Simulation summary

CaZn$_3$SeTe$_3$ (R3m, no. 160), biaxially strained by -1.6% in the (0001) plane; r2SCAN meta-GGA (remark: without LO-TO splitting); ω$_{max}$(Γ): 241 cm-1